zinc-blende CdTe (F-43m), Na on Cd's site next to a vacancy of Cd, charge -1, atom: Te with 1 Te at 2.79 Å, 2 Cd at 2.91 Å and 1 Na at 3.08 Å, 2.4 Å from the defect / r2SCAN ΔSCF (remark: such values missed their lab check, which had only other elements) / initial-state contribution to the Te 3d core-level shift relative to the perfect crystal: 0.32 eV
sapphire (aluminum(III) oxide), point defect Feᵢ, charge +2 / DFT-r2SCAN (remark: the ground state's spin is unsure) / mean Bader charge on 6 O atoms at 2.0 Å from the defect centre: -1.57 e / mean Bader charge on 2 Al atoms at 2.2 Å from the defect centre: 2.49 e / mean Bader charge on 6 Al atoms at 2.8 Å from the defect centre: 2.51 e / net atomic charge from Bader analysis for one O atom 3.3 Å from the center of the defect: -1.67 e
gas-phase dissociative ionization e⁻ + Sc(OH)(OEt)2 → Sc(OH)(OEt) + OEt⁺ (rearranged) + 2 e⁻ / r2SCAN-D4//ωB97X-D3(BJ) (remark: not checked against measurements) / thermodynamic energy threshold E_thr at 0 K: 11.12 eV
gallium mononitride, point defect Taᵢ, net spin 1 μB at charge +2 and 0 μB at charge +1, in a metastable form at charge +1 / DFT-r2SCAN (remark: the same atoms are lower as another defect; one charge would lose its carrier to a band; this method missed its lab check) / trap level E_t − E_v (2+/1+): 2.57 eV / trap depth E_c − E_t (2+/1+): -0.21 eV
IrCl(CO)₃(a) → Ir(CO)₃(a) + Cl(a) on the Ir(111) surface with a preadsorbed zinc density of 15.5 atoms/nm², 1.03 nm² cell / rev-vdW-DF2 (remark: this method missed its lab check on clean surfaces' barriers; DFT didn't follow the whole path; it binds differently on the clean surface) / TS energy shift, covered minus clean surface, gas-referenced: 1.99 eV
In-Zn-O in the amorphous phase (In:Zn at. ratio 5:1), O atom (bonded to 3 In; to 4 In without the defect; 2.99 Å from the defect) at two interstitial H from a split H2 (charge 0; as one H on metal and a hydroxyl; the metals nearest to either H are In at 1.8 Å, Zn at 2.3 Å, In at 2.6 Å, In at 2.8 Å and In at 3.2 Å) / LAK on r2SCAN geometries (remark: such values missed their lab check; a learned potential made the glass) / NQCC C_Q for ¹⁷O: 1.78 MHz
gaseous TeCl(OtBu), name: (tert-butoxo)chlorotellurium / ωB97M-V//ωB97X-D3(BJ) (remark: not checked against measurements) / IE_v: 8.26 eV / adiabatic ionisation energy: 8.09 eV / VEA: 0.31 eV / adiabatic electron affinity EA_ad: 1.94 eV / vertical detachment energy of the anion: 3.35 eV
cubic palladium (Fm3̄m), in tension along [100], other stresses relaxed / DFT-r2SCAN (remark: a lower, probably false magnetic state was set aside) / lateral strain normal to both the tensile axis and [010] at 1% elongation: -0.4 % / lateral strain normal to both the tensile axis and [010] at 2.5% elongation: -1.0 % / lateral strain normal to both the tensile axis and [010] at 5% elongation: -2.0 %
a 6-atom Pt cluster on bare rutile TiO2(110), lowest form found, unreacted with the surface / r2SCAN+rVV10 (remark: this method missed its lab check; depends on the slab's thickness) / −E_form per atom of the adsorbed cluster, relative to isolated adatoms (positive = stable): 1.78 eV / E_(N−1) + E_1 − E_N (adsorbed clusters and isolated adatom): 2.13 eV / ΔE per atom relative to bulk metal: 1.76 eV / mean adsorption energy per atom relative to free atoms (positive = exothermic): 4.35 eV / energy to split into supported clusters of 4 and 2 atoms: 2.71 eV / energy to split into supported clusters of 3 and 3 atoms: 2.71 eV
reaction Hf(N(CH3)2)3(Cp)* + H* → Hf(N(CH3)2)2(Cp)* + HN(CH3)2* on Si-terminated HfSi(210) (axes b < c < a) / RPBE//rev-vdW-DF2 (remark: this method puts whole depositions too far uphill) / energy of reaction with all species adsorbed separately: -1.61 eV
gas-phase H₂O activation by CoCl₂ through oxidative addition to yield CoH(OH)Cl₂ / PW6B95-D3(BJ)//ωB97X-D3(BJ) (remark: the same calculation in ωB97M-V missed its lab check on activation energies) / ΔH‡(298 K) relative to separated reactants on the doublet surface: 263.1 kJ mol⁻¹
aluminium nitride, O_N–Zn_Al, charge +1, spin 1/2, about Cs symmetry / PBEsol on HSE06 geometries / net unpaired spin on all aluminum atoms combined: 0.02 electrons / net unpaired spin on all nitrogen atoms combined: 0.91 electrons / net unpaired spin on all oxygen atoms combined: 0.00 electrons / net unpaired spin on all zinc atoms combined: 0.06 electrons
HF-induced splitting of the Si–N bond in a water-solvated silicon nitride cluster (SiF₃-NHSiH₃), 2 further explicit waters, etchant at 1 mol/L, associative path / PBE0-D3(BJ)/SMD//B3LYP-D4 (remark: this method missed its lab check; the change with temperature is unreliable; rough, as its top isn't a saddle; ωB97M-V's Si-N barriers are far below those from measured etch rates) / log10(k_Eyring/s⁻¹) per bond at 80 °C with 1 mol/L etchant: 6.4
β-Ga2O3 (C2/m), Be on Ga's site next to Ti on Ga's site, in its lowest form at each charge / DD-r2SCAN (remark: its two charges lie on unlike sites or axes; not checked against measurements) / trap level E_t − E_v (0/1-): 4.61 eV / d(E_T − E_V)/dp, 0/-1 level: 18 meV/GPa / pressure dependence of the (0/-1) level depth below E_C, d(E_C − E_T)/dP: 27 meV/GPa
(0001)-oriented wurtzite Al₀.₈₆B₀.₁₄N between shorted (111)-oriented platinum electrodes, 8 cation planes thick, ordered alloy with zigzag chains of the rarer cation, fcc Pt strained to fit the film, abrupt single-domain model, at the interface that the polarization points away from / r2SCAN+rVV10 (remark: not checked against measurements; an electrode reconstructed) / d(outermost film cations–first electrode plane): 2.63 Å / buckling of the first electrode layer: 0.52 Å / total Bader charge in the interface-side half of the electrode slab: 1.22 e/nm² / average net Bader charge of the outermost N in the film: -1.93 e / maximum height of the film's N atoms above its outermost cation plane: 0.58 Å
clean rutile GeO₂ (110) surface, ordered monolayer of the carboxylic acid C9H18O2 (R-COOH → RCOO* + H*, R = octyl, H* on a surface anion), 3.74 molecules per nm², 2 per cell / rev-vdW-DF2 (remark: not checked against measurements; sensitive to the slab's thickness) / SAM formation energy per molecule vs the unfunctionalized surface and gas-phase precursor (negative if exothermic): -2.52 eV / area-normalized reaction energy with respect to the uncoated substrate and the vapor (negative values favorable): -9.4 eV/nm²
β-Si3N4(0001) with 6.0 NH2 and 6.0 NH per nm², band of the bend of NH bonded to two Si (the lower in wavenumber of 2 such; 2 modes per cell) at the reacting site before the step N-H* + MoCl5 → N-MoCl4* + HCl, 1.5 nm² cell / r2SCAN+rVV10 (remark: not checked against measurements) / out-of-plane IR intensity per cell: 0.3 km/mol
the aqueous cleavage of the Si-N bond of SiF3-NHSi(NH2)3 (a cluster model of silicon nitride) by H3PO4, 3 further explicit waters, etchant at 1 mol/L, associative path / ωB97M-V/SMD//B3LYP-D4 (remark: this method missed its lab check) / G(reactant complex) − G(separated reactants) at 25 °C: 0.6 kJ mol⁻¹ / G(TS1) − G(separated reactants) for Si–O formation at 25 °C: 9.2 kJ mol⁻¹ / ΔG(INT1, adduct) at 25 °C relative to separated reactants: -33.3 kJ mol⁻¹ / free energy at 25 °C of the second activated complex (2 hydrogen transfers) relative to the sum of the individual reactant free energies: 2.7 kJ mol⁻¹ / free energy of intermediate 2 (an adduct) with respect to the isolated reactants at 25 °C: -30.7 kJ mol⁻¹ / ΔG‡ for Si-N bond cleavage via TS3 measured from the separated reactants at 25 °C: -17.4 kJ mol⁻¹
bare non-crystalline HfO₂, Cl atom (bonded to Hf of the surface) of reacted HCl (split into Cl (on Hf) and H (on O)), coverage 0.84 per nm² / HSE06 ΔSCF on r2SCAN+rVV10 geometries (remark: not checked against measurements; one small patch, and a learned potential made the glass; other products may be lower) / Cl 2p3/2 BE shift (reference: Cl attached to H in HCl vapor): -3.78 eV
germanium, point defect Sr_Ge, charge -2, Sr relaxed off the site, like an interstitial beside a vacancy, no free-carrier scattering, 1e20 defects/cm³, 300 K, relaxation-time approximation / HSE06 (partly with r2SCAN force constants) + T-matrix and Boltzmann transport (remark: the same calculation in r2SCAN missed its lab check on dopants that give free carriers; from a small supercell, whose images affect the defect strongly; rough, as an atom is too loosely held to be harmonic) / phonon frequency at 50% cumulative lattice thermal conductivity: 1.3 THz / cutoff phonon mean free path for 50% accumulation of κ_lat: 92 nm
elementary step Zr(CH₃CH(CH₂)CH₃)F₃* → ZrF₃* + CH₃CH(CH₂)CH₃* on Al-terminated D0_23 ZrAl₃(110) / optB88-vdW//rev-vdW-DF2 (remark: the same calculation in rev-vdW-DF2 missed its lab check) / reaction barrier measured from the adsorbed reactant: 1.20 eV
HF₂⁻ attack on a Ge(OGeH₃)₂(OH)-OGeH₃ cluster representing GeO₂ with Ge–O bond rupture in aqueous medium, 3 further explicit waters, etchant at 1 mol/L, associative path / ωB97M-V/SMD//B3LYP-D4 (remark: this method missed its lab check) / gas-phase electronic contribution to ΔG‡ at 25 °C: -78.3 kJ mol⁻¹ / ΔΔG‡_solv (continuum model, 25 °C): 43.2 kJ mol⁻¹ / zero-point energy contribution to the Gibbs free energy of activation at 25 °C: 12.2 kJ mol⁻¹ / thermal enthalpy contribution to the Gibbs free energy of activation at 25 °C: -1.4 kJ mol⁻¹ / entropic component of the activation free energy (−TΔS, 25 °C): 60.1 kJ mol⁻¹
gaseous Zr(OMe)2(OSiMe3), name: dimethoxo(trimethylsiloxo)zirconium / ωB97M-V//ωB97X-D3(BJ) (remark: not checked against measurements) / adiabatic ionization energy (AIE) including structural rearrangement of the cation: 5.65 eV
Ti5Si3 (P63/mcm), Ar trapped at a vacancy of Si, Ar next to 8 Ti, including the vacancy's formation, Ar taken from Ar gas, removed Si referred to the pure element / RPBE on rescaled r2SCAN geometries (remark: not checked against measurements) / dissolution energy neglecting zero-point vibrations: 8.25 eV / ZPE-corrected solution energy (ZPE from r2SCAN): 8.28 eV
SiO₂ on a 4H-SiC(11̄00) substrate, C atom (bonded to 1 C at 1.34 Å and 3 Si at 1.96 to 1.99 Å; bonded to the added C; 0.2 Å into the 4H-SiC from the interface) at interstitial C (charge +1; spin moment 1 μB; 1.1 Å into the amorphous SiO2 from the interface) in a stack / DFT-HSE06 (remark: one small model of the interface; includes a wider rearrangement of the stack; atoms move off their sites) / q_IAO(C) in the ground state: -0.80 e
Cl solute at the Σ9 (114)[11̄0] STGB in fcc Rh, substituting for Rh, 3.26 solute atoms per nm² / DFT-r2SCAN (remark: the solute changed the boundary's structure) / shortest chlorine-rhodium distance: 2.41 Å / d_min(Cl-Cl): 2.69 Å / Bader charge of the Cl solute: -0.38 e / expansion normal to the boundary relative to the clean boundary: 0.08 Å
a-InGaZnO (In:Ga:Zn = 3:2:1), O atom (bonded to 2 In and 2 Ga; 2.76 Å from the defect) at an O vacancy holding one H (charge +1; as H on metal; the missing O was bonded to 2 In, 1 Ga and 1 Zn; nearest metals Ga at 1.9 Å, Zn at 2.1 Å, In at 2.3 Å, In at 2.7 Å and In at 3.2 Å) / DFT-r2SCAN (remark: not checked against measurements; a learned potential made the glass; without the cell's charged background, about 0.2 eV higher per unit of positive charge; with the core hole its sign may differ) / initial-state oxygen 1s core-electron binding energy minus its mean value in the film without defects: 0.53 eV / initial-state ΔBE(O 1s) vs. the same atom without the defect: 0.14 eV
decomposition of AlH₃(N(CH₃)₃)* into AlH₂(N(CH₃)₃)* and H* on Ru(0001) with a preadsorbed O layer of 9.8 nm⁻², 1.02 nm² cell / optB88-vdW//rev-vdW-DF2 (remark: the same calculation in rev-vdW-DF2 missed its lab check on clean surfaces' barriers; the layer rearranges into a higher form than its reference, and a lower one may exist) / TS energy shift, covered minus clean surface, gas-referenced: 0.85 eV
cubic boron nitride, C_B–S_N, charge +1, spin 1/2, about C3v symmetry, nucleus: N with 4 B at 1.53 to 1.58 Å, 4.39 Å from the atom with the most spin, mean of 3 alike / r2SCAN on HSE06 geometries / spin density integrated over the atom's Voronoi cell: 0.010 electrons
an O vacancy with added 2 H near the interface of amorphous HfO2 on monolayer MoS2, 1.1 Å into the amorphous HfO2 from interface 1 / r2SCAN+rVV10 (remark: one site in one model; shallow levels aren't counted; the passivant doesn't stay bonded at the defect; the defect moves or rebonds away from this site) / stable charge state with the Fermi level at the VBM of monolayer MoS₂: 4 e / ground-state defect charge q with ε_F at the monolayer MoS₂ conduction-band minimum: 2 e
single Zr dopant replacing a host atom 2.4 Å under the Al(111) surface / r2SCAN+rVV10 on rescaled rev-vdW-DF2 geometries (remark: the same calculation in rev-vdW-DF2 missed its lab check on pure metals) / E_f(Zr_Al) with respect to solid Zr and Al: -1.11 eV / ΔE_seg (this site minus the equivalent site at 4.7 Å depth): 0.23 eV
hexagonal tungsten(IV) sulfide (P6₃/mmc), 2H polytype, in tension along [2-1-10], other stresses relaxed / r2SCAN+rVV10 (remark: the structure may change to another form before the highest stress) / lateral strain normal to both the tensile axis and [0001] at 17.2% elongation: -5.7 % / lateral strain normal to both the tensile axis and [0001] at 17.5% elongation: -5.9 % / lateral strain normal to both the tensile axis and [0001] at 17.8% elongation: -5.9 % / lateral strain normal to both the tensile axis and [0001] at 18.1% elongation: -6.1 % / lateral strain normal to both the tensile axis and [0001] at 18.8% elongation: -6.3 % / lateral strain normal to both the tensile axis and [0001] at 19.4% elongation: -6.8 %